DFT results

| formula | case | method | work function φ [eV] |
|---|---|---|---|
| ZrSnSe₄ | substitutional yttrium impurity at the zirconium site in a sheet, site fraction 1/4 | PBEsol | 6.09 |